- tetragonal CeThSi4 (I-4m2), (112) slab: r²SCAN adsorption energy of N by r2SCAN -1.37 eV
- orthorhombic MgTi3N4 (Cmmm): r²SCAN density 4.87 g/cm³, energy above competing phases 0 meV/atom, cohesive energy 6.13 eV/atom, states at Fermi level 0.31 per eV per atom